Simulation summary

1. single oxygen vacancy with an added NH unit near the amorphous SiO₂/amorphous InGaZnO₄ heterointerface, 6.4 Å into the amorphous InGaZnO4 from interface 1: HISS (remark: one site in one model; a nearby site is lower; a lower state of another sort isn't counted; a lower structure may be missing; the passivant doesn't stay bonded at the defect; includes a wider rearrangement of the stack; an unsure charge correction; not checked against measurements) E_bind(NH) (relative to the isolated radical, Fermi energy at the VBM of amorphous InGaZnO₄, positive if exothermic) 11.21 eV, energy released on attaching a gas-phase NH radical with EF midway between the VBM and CBM of amorphous InGaZnO₄ 4.10 eV